Simulation summary

We ran PET-MAD-S 1.6 (machine-learned potential) on K2Li2SSe (P4mm) and found that its bulk elastic modulus is 27 GPa. When tetragonal Ag₂CuSbSe₄ (I4̄) is calculated with PBEsol, the bulk elastic modulus is 59 GPa. We ran PET-MAD-S 1.6+D3(BJ) (machine-learned potential) on tetragonal Ga₂Al₄P₃Sb₃ (P4̄m2) and found that its bulk elastic modulus is 65 GPa. In the lab, BeS (F-43m) at ambient pressure shows a bulk modulus of 105 GPa. When zinc-blende BeS (F-43m) (at 3 GPa) is calculated with AFQMC, the bulk elastic modulus is 112 GPa. We ran PBEsol on monoclinic Cs₄Au₂HCl (P2/m) and found that its bulk elastic modulus is 11 GPa. We ran N12 on tetragonal HfVPd₂Si₄ (P4/mmm) and found that its bulk elastic modulus is 190 GPa. We ran PBEsol on rhombohedral K₄ZnBi₂ (R3̄m) and found that its bulk elastic modulus is 12 GPa. When tetragonal CsBeP (P4/nmm) is calculated with PBEsol, the bulk elastic modulus is 11 GPa. We ran HSE06 on Ta4RhAu3 (I4/mmm) and found that its bulk elastic modulus is 225 GPa. When orthorhombic RbKNa₂SeS (Imm2) is calculated with SevenNet-0 (machine-learned potential), the bulk elastic modulus is 19 GPa. When Ga6P2AsSb3 (P3m1) is calculated with PBEsol, the bulk elastic modulus is 62 GPa. When tetragonal HfTiIr₂Cu₂Ga₂ (P4̄m2) is calculated with PBEsol, the bulk elastic modulus is 192 GPa.